amorphous In-Ga-Zn oxide (In:Ga:Zn = 1:1:2), In atom (bonded to 6 O; 3.93 Å from the defect) at an O vacancy with one H 2.1 Å away (charge -1; as H on metal; the missing O was bonded to 1 Ga and 3 Zn; the metals nearest to the vacant site are Ga at 1.5 Å, Zn at 1.7 Å, Zn at 1.8 Å, Zn at 2.0 Å and Zn at 3.3 Å) / HSE06 on r²SCAN geometries (remark: such values missed their lab check, which had only other elements; a learned potential made the glass; it may ionize in a larger cell; metals trap two of the electrons, and in HSE06 such forms are almost never as stable as charge +1) / quadrupole coupling C_Q of ¹¹⁵In -242 MHz
tetragonal RuO2 (ruthenium dioxide) (P42/mnm), interstitial phosphorus, under 1 bar of P2, if no compound forms / PBEsol on rescaled r²SCAN geometries (remark: not checked against measurements; run without spin, though r2SCAN would give the crystal moments) / log10 of the solubility in P atoms per host atom (800 °C) -2.0